FeIr7 (space group Fm-3m) was studied in r²SCAN, where its bulk elastic modulus equals 345 GPa.
Sc3AsTe2 (space group No. 166) was studied in PBEsol, where its mean atomic volume equals 22.8 Å3/atom.
Within r²SCAN+rVV10, Ba2AgO2Br2 (space group No. 139) is found to have a density ρ of 6.03 g cm⁻³, an E_hull (compound itself excluded from the hull) of -43 meV atom⁻¹, an atomization energy per atom of 4.44 eV atom⁻¹ and a total DOS at the Fermi energy of 0.10 per eV per atom.
Within an optimally tuned hybrid (PBE-based), Al72O71N24S (space group No. 8) is found to have an optimally tuned short-range exact-exchange fraction of 32.5 % and a WF spread Ω for the orbital used to tune the hybrid of 1.22 Å².